DFT results

- wurtzite cadmium selenide in No. 186, interstitial Mo: DD-RSH-CAM distance from the Mo atom to its nearest neighbour, Se (charge +3) 2.71 Å, distance from the Mo atom to its nearest neighbour, Se (charge +2) 2.74 Å, distance from the Mo atom to its nearest neighbour, Se (charge +1) 2.84 Å
- γ-indium monoselenide in No. 160, interstitial Mo: hybrid DFT (HSE06) (remark: this charge state isn't settled) distance from the Mo atom to its nearest neighbour, Se (charge +3) 2.68 Å, distance from the Mo atom to its nearest neighbour, Se (charge +2) 2.69 Å, distance from the Mo atom to its nearest neighbour, Se (charge +1) 2.74 Å, distance from the Mo atom to its nearest neighbour, In (charge -1) 2.70 Å
- α-germanium monoselenide, interstitial Mo: DD-RSH-CAM (remark: this charge state isn't settled) distance from the Mo atom to its nearest neighbour, Se (charge +3) 2.54 Å, distance from the Mo atom to its nearest neighbour, Ge (charge +1) 2.51 Å, distance from the Mo atom to its nearest neighbour, Ge (charge 0) 2.54 Å, distance from the Mo atom to its nearest neighbour, Se (charge -3) 2.51 Å
- alpha-arsenic(III) selenide, interstitial Mo: r²SCAN+rVV10 distance from the Mo atom to its nearest neighbour, Se (charge +3) 2.57 Å, distance from the Mo atom to its nearest neighbour, Se (charge +2) 2.58 Å, distance from the Mo atom to its nearest neighbour, Se (charge +1) 2.33 Å, distance from the Mo atom to its nearest neighbour, Se (charge -1) 2.45 Å, distance from the Mo atom to its nearest neighbour, As (charge -2) 2.51 Å
- sphalerite zinc(II) selenide, interstitial Mo: DD-RSH-CAM distance from the Mo atom to its nearest neighbour, Se (charge +3) 2.72 Å, distance from the Mo atom to its nearest neighbour, Zn (charge +2) 2.64 Å, distance from the Mo atom to its nearest neighbour, Zn (charge +1) 2.60 Å, distance from the Mo atom to its nearest neighbour, Zn (charge 0) 2.59 Å
- GeAsSe in Pnna, interstitial Mo: r²SCAN+rVV10 (remark: this charge state isn't settled) distance from the Mo atom to its nearest neighbour, Se (charge +4) 2.43 Å, distance from the Mo atom to its nearest neighbour, Ge (charge +2) 2.57 Å, distance from the Mo atom to its nearest neighbour, Ge (charge +1) 2.43 Å, distance from the Mo atom to its nearest neighbour, Ge (charge 0) 2.48 Å, distance from the Mo atom to its nearest neighbour, Ge (charge -1) 2.46 Å, distance from the Mo atom to its nearest neighbour, Ge (charge -2) 2.48 Å